[DFT (r2SCAN)] ZrTiN2 (space group R-3m, no. 166): mean on site force constant (Zr) = 253 N/m, mean on site force constant (Ti) = 149 N/m, mean on site force constant (N) = 207 N/m
[DFT (r2SCAN)] SnF4 (space group I41/a, no. 88): mean on site force constant (Sn) = 428 N/m, mean on site force constant (F) = 154 N/m
[DFT (r2SCAN)] NaO2 (space group Pnnm, no. 58): mean on site force constant (Na) = 55 N/m, mean on site force constant (O) = 259 N/m
[r²SCAN+rVV10] RbNa2Au3As2 (space group R-3m): mean on site force constant (Rb) = 34 N/m, mean on site force constant (Na) = 20 N/m, mean on site force constant (Au) = 104 N/m, mean on site force constant (As) = 118 N/m
[DFT (r2SCAN)] CaTiN2 (space group Pmmn, no. 59): mean on site force constant (Ca) = 93 N/m, mean on site force constant (Ti) = 427 N/m, mean on site force constant (N) = 224 N/m
[DFT (r2SCAN)] LaNiBN (space group P4/nmm, no. 129): mean on site force constant (La) = 157 N/m, mean on site force constant (Ni) = 135 N/m, mean on site force constant (B) = 201 N/m, mean on site force constant (N) = 202 N/m
[DFT (r2SCAN)] MgTiRh4Zn2 (space group P4/mmm, no. 123): mean on site force constant (Mg) = 134 N/m, mean on site force constant (Ti) = 127 N/m, mean on site force constant (Rh) = 161 N/m, mean on site force constant (Zn) = 133 N/m
[r²SCAN+U+rVV10] W6PCl17 (space group C2): mean on site force constant (W) = 270 N/m, mean on site force constant (P) = 237 N/m, mean on site force constant (Cl) = 112 N/m
[DFT (r2SCAN)] scheelite-type LiBiF4: mean on site force constant (Li) = 67 N/m, mean on site force constant (Bi) = 208 N/m, mean on site force constant (F) = 78 N/m
[DFT (r2SCAN)] KMoSbO5 (space group P21/c, no. 14): mean on site force constant (K) = 42 N/m, mean on site force constant (Mo) = 966 N/m, mean on site force constant (Sb) = 290 N/m, mean on site force constant (O) = 238 N/m
[r²SCAN+rVV10] Sn5Se7 (space group C2/m): mean on site force constant (Sn) = 87 N/m, mean on site force constant (Se) = 77 N/m
[r²SCAN+rVV10] Sr5CaTe6 (space group C2/m, no. 12): mean on site force constant (Sr) = 66 N/m, mean on site force constant (Ca) = 52 N/m, mean on site force constant (Te) = 68 N/m
[r²SCAN+rVV10] Rb2ZnGeSe4 (space group I-42m, no. 121): mean on site force constant (Rb) = 41 N/m, mean on site force constant (Zn) = 85 N/m, mean on site force constant (Ge) = 212 N/m, mean on site force constant (Se) = 105 N/m
[r²SCAN+rVV10] Rb2AgTaS4 (space group Fddd, no. 70): mean on site force constant (Rb) = 26 N/m, mean on site force constant (Ag) = 67 N/m, mean on site force constant (Ta) = 446 N/m, mean on site force constant (S) = 135 N/m
[r²SCAN+U] monoclinic FePO4 (space group P21/c, no. 14): mean on site force constant (Fe) = 316 N/m, mean on site force constant (P) = 984 N/m, mean on site force constant (O) = 355 N/m
[DFT (r2SCAN)] NaMg(SO4)F (space group C2/c): mean on site force constant (Na) = 52 N/m, mean on site force constant (Mg) = 191 N/m, mean on site force constant (S) = 1259 N/m, mean on site force constant (O) = 367 N/m, mean on site force constant (F) = 152 N/m